Computed values

Compound & Symmetry & Theory & Result \\
\hline
Rb$_3$BiO$_3$ & P2$_1$3 & r²SCAN & electron effective mass for density of states calculations 4.5 mₑ; CB effective density of states at 300 K 2.4e+20 per cm³; energy distance from the lowest conduction band to the next 0.00 eV; valence-band hole effective mass 17 mₑ; hole DOS mass m$_{dh}$ 27 mₑ; VB effective density of states at 300 K 3.6e+21 per cm³ \\
CoFeTa$_4$O$_{12}$ & Cmmm & r²SCAN+U & electron effective mass for density of states calculations 3.1 mₑ; CB effective density of states at 300 K 1.4e+20 per cm³; energy of the next same-spin conduction band above the lowest conduction band 0.03 eV; valence-band hole effective mass 20 mₑ; hole DOS mass m$_{dh}$ 17 mₑ; VB effective density of states at 300 K 1.8e+21 per cm³ \\